ZrTa3C4 (space group Pm-3m) by MS2 -> enthalpy of formation -0.67 eV per atom
MnWZr₁₀ (space group P1̄, No. 2) by PET-OMat-S (machine-learned potential) -> enthalpy of formation 0.04 eV per atom